We ran DFT-PBE on Ti3AlN4 [C2/m] (in the Sc3AlN4 lattice) and found that its calculated band-gap energy is 0.00 eV.

We ran DFT (LDA) on V6SbN2 [P312] and found that its volume per atom is 12.7 Å³/atom.